{"formula": "Nb6RhPd", "sg": "I4/mmm, no. 139", "xc": "r2SCAN", "absorption of a small sphere in water (400 to 700 nm) [μm²/μm³]": 11, "absorption of a small sphere in water (700 to 1350 nm) [μm²/μm³]": 2.8}
{"formula": "LaSF", "sg": "P4/nmm", "xc": "r2SCAN", "electron density of states mass [m_e]": 0.54, "effective density of conduction states at 300 K [per cm³]": 9.9e+18, "distance to the next conduction band [eV]": 1.19, "hole mass [m_e]": 1.4, "hole density of states mass [m_e]": 2.2, "effective density of valence states at 300 K [per cm³]": 8e+19}